Computed values

Fdd2 PdF4(010) on P-4m2 Si3Ge(210) [diamond structure (310)] by r2SCAN+rVV10 -> work of separation (WoS) 5.46 J/m2, dipole-induced potential shift at the interface 4.82 eV
Tl3Cu3Ta2S8 in C2, Mn on Ta's site, in the growth that favours it most by r2SCAN+rVV10 with HSE06 band edges -> ΔEf(q = 0) with the Fermi energy at the VBM 0.74 eV
FePt6In in P4/mmm, tetragonal by r²SCAN -> (Vxx − Vyy)/Vzz at the Fe site 0.18
YPtAu in Cmcm, orthorhombic by r²SCAN -> magnitude of e²qQ/h at the Au site 234 MHz, highest ν_NQR(Au) 117 MHz
La2AuGa4Al3 in P-4m2, tetragonal by r²SCAN -> magnitude of e²qQ/h at the Au site 164 MHz, highest ν_NQR(Au) 82.0 MHz
ilmenite-type ZnSnO3 in R-3, rhombohedral, Sb-on-Sn substitution, in the growth that favours it most by r2SCAN with HSE06 band edges -> defect formation energy at mid-gap -1.37 eV
SiO2 covered by Zr3Mg by r²SCAN (remark: a learned potential made the glass) -> unrelaxed work of separation 1.597 J/m2
ZnGaAlF6 in P312, trigonal by r²SCAN -> one-dimensional rms displacement of Zn atoms at 298 K 0.126 Å, one-dimensional rms displacement of Ga atoms at 298 K 0.193 Å, one-dimensional rms displacement of Al atoms at 298 K 0.117 Å, one-dimensional rms displacement of F atoms at 298 K 0.144 Å
Ba2ZrTaS6 in P2_1/c, monoclinic, conduction-band electrons by r2SCAN with spin–orbit coupling (remark: The undoped crystal's own electrons and holes change the coefficient by 10 μV/K or more up to 10²¹ per cm³ at 300 K, up to 10²¹ at 600 K and up to 10²¹ at 900 K, and the second set's often at heavier doping and lower temperature too. Those values hang on the overlap, and on giving electrons and holes the same relaxation time. r2SCAN can close a real gap. HSE06 gives these bands no gap) -> maximum PF/τ at 600 K 7.0 ×10¹⁰ W/(m K² s)
rock-salt GeSe, 3d5/2 core orbital of selenium by HSE -> binding energy relative to the Fermi level 53.74 eV
Cr3AlC in Pm-3m, cubic by r²SCAN -> formation energy relative to the convex hull 86 meV atom⁻¹
Mg2AsN3 in Cmc21, interstitial N by r2SCAN with HSE06 band edges (remark: further charges may be stable) -> (3+/2+) thermodynamic transition level above the valence band edge 0.32 eV
Fe6Al5Ge in P2/m, monoclinic by r²SCAN -> stiffness matrix element C11 248 GPa, stiffness matrix element C12 78.5 GPa, stiffness matrix element C13 75.6 GPa, stiffness matrix element C22 298 GPa, stiffness matrix element C23 67.5 GPa, stiffness matrix element C33 271 GPa
PuIrIn5 in P4/mmm, tetragonal by r²SCAN -> electric field gradient Vzz at Ir -1.36 ×10²¹ V/m², (Vxx − Vyy)/Vzz at the Ir site 0.00, magnitude of e²qQ/h at the Ir site 26.8 MHz, highest ν_NQR(Ir) 13.4 MHz
ilmenite-type LiNbO3, Ti-on-Nb substitution, in the growth that favours it most by r2SCAN with HSE06 band edges -> ΔEf(q = 0) with the Fermi energy at the VBM 2.11 eV, ΔEf(q = -1) with the Fermi energy at the VBM 3.26 eV
AuAsO4 in C2/c, monoclinic, Cr-on-As substitution by HSE -> (0/1-) thermodynamic transition level below the conduction band edge 0.22 eV